With CHGNet 0.3.0 (machine-learned potential), we obtain for spinel CdAl2O4 (Fd-3m) a bulk modulus of 171 GPa.
With PET-MAD-S 1.6 (machine-learned potential), we obtain for C1 Ge2 Sn9 (P3m1) a bulk modulus of 48 GPa.
With DFT (r2SCAN), we obtain for In6P2AsSb3 (Pmm2) a bulk modulus of 52 GPa.
Calculations on As3 Ga2 In2 Sb1 (R3m) with PET-OMat-S (machine-learned potential) yield a bulk modulus of 47 GPa.
With DFT (PBEsol), we obtain for Co1 Zn1 (Pm-3m) a bulk modulus of 184 GPa.
With SevenNet-0 (machine-learned potential), we obtain for SnGe2SiO8 (Immm) a bulk modulus of 197 GPa.
Calculations on Be1 Ca1 S4 (P21/c) with PET-MAD-S 1.6 (machine-learned potential) yield a bulk modulus of 66 GPa.
Calculations on Ge1 S1 Se1 (P3m1) with optB88-vdW yield a bulk modulus of 38 GPa.
Calculations on Ga1 In1 Se6 Y2 (P-6m2) with MACE-MPA-0+D3(BJ) (machine-learned potential) yield a bulk modulus of 61 GPa.
Calculations on half-Heusler TiNiGe (F-43m) with DFT (PBEsol) yield a bulk modulus of 163 GPa.
Calculations on ordered In0.5Al0.5P (P-4m2) (in the GaAlP2 lattice) with MACE-MPA-0+D3(BJ) (machine-learned potential) yield a bulk modulus of 125 GPa.
Calculations on Ga1 Ge1 Sc3 (Pm-3m) with PET-OMAD-S (machine-learned potential) yield a bulk modulus of 64 GPa.